DFT results

cassiterite (tin dioxide), complex formed by In replacing Sn and N replacing O, charge +3, spin 1/2, about C1 symmetry, nucleus: Sn with 6 O at 2.01 to 2.16 Å, 3.18 Å from the atom with the most spin by PBEsol on HSE06 geometries (remark: the isotropic part lacks core polarization) → isotropic ¹¹⁹Sn hyperfine coupling constant A_iso 25.5 MHz, anisotropic ¹¹⁹Sn hyperfine coupling constant b (A∥ = a + 2b) -1.88 MHz